Calculated properties

Compound	Symmetry	Case	Method	Theoretical energy band gap [eV]
In₂TeSe	R3m	ultrathin sheet, 3 ML	PBE+D4	0.52